{"compound": "C2H4–ScSi(010) adsorption system (scandium/silicon surface termination, Miller indices in the c < a < b setting)", "method": "rev-vdW-DF2", "ΔE_ZPE upon adsorption [eV]": -0.04, "net charge of the adsorbed species by Bader analysis [e]": -0.94, "ΔΦ_ads at an area of 1.16 nm² per adsorbate [eV]": 0.44, "top harmonic vibrational frequency of the adsorbed species [cm^-1]": 3047}
{"compound": "decomposition of chemisorbed or physisorbed CH3C(CH2)CH2 to surface-bound CH3C(CH)CH2 and H on N/Ti-terminated TiN(100)", "method": "harmonic transition-state theory on RPBE//rev-vdW-DF2", "lg(k_fwd/s⁻¹) at 200 °C": -5.1, "lg(k_fwd/s⁻¹) at 300 °C": -1.9, "lg(k_fwd/s⁻¹) at 400 °C": 0.3, "common logarithm of the rate constant of the back reaction in s⁻¹ per site, at 300 °C and unit coverages": 9.3}
{"compound": "w-AlN:B with B at 16.7% of cation sites", "system": "0 GPa, Al40B8N48 quasirandom supercell, single configuration", "method": "DFT (PBEsol)", "static dielectric tensor component ε11 = ε22 at constant strain (3 ∥ c)": 8.98, "κ33 (static, fixed strain)": 10.50}
{"compound": "bare W(110)", "system": "Cl atom (bonded to 3 W of the surface) of adsorbed atomic Cl, coverage 0.88 per nm²", "method": "RPBE ΔSCF on r2SCAN+rVV10 geometries", "remark": "its lab check passed, but had no case like this", "Cl 2p3/2 BE (vs. EF, one-point calibration to experiment) [eV]": 199.64}
{"compound": "clean (101) surface of anatase TiO2", "system": "reaction Ti(Me2amd)2* + H(Me2amd)(g) → Ti(Me2amd)3* + H* (on O) (Me2amd = N,N'-dimethylacetamidinate) at a top Ti atom (originally bonded to 5 O), 1.55 nm² surface cell", "method": "HSE06-D3(BJ)//r2SCAN+rVV10", "remark": "not checked against measurements; a state may be metastable", "ligand uptake energy (negative = exothermic) [eV]": -0.13}
{"compound": "Ga in place of Ag at a Σ5 symmetric tilt grain boundary in FCC Ag (boundary plane (310), tilt axis [001])", "system": "uniaxial tensile strain along the GB normal at 0 K with fixed transverse dimensions, one gallium atom per 0.27 nm² of GB, bicrystal of 40 sites, 4.1 Å wide at its narrowest, 13 Å between GBs", "method": "RPBE", "remark": "not checked against measurements; usually a few % past an instability", "ideal tensile strength (maximum normal stress) [GPa]": 6.5}
{"compound": "gas-phase ion-pair formation e⁻ + SiH3(OEt) → SiH2(OEt)⁺ + H⁻ + e⁻", "method": "ωB97M-V//ωB97X-D3(BJ)", "remark": "not checked against measurements", "thermochemical onset at 0 K [eV]": 9.96}
{"compound": "an interstitial O2 molecule in amorphous In-Ga oxide (In:Ga = 1:2)", "system": "charge -2, as a peroxide ion, with O bonded to Ga at 1.98 Å, In at 2.19 Å, and O bonded to In at 2.19 Å, In at 2.20 Å", "method": "DFT (r2SCAN)", "remark": "a learned potential made the glass", "O–O bond length [Å]": 1.479, "highest harmonic wavenumber of the defect with the host atoms frozen [cm^-1]": 869, "Bader charge averaged over those O atoms [e]": -0.70}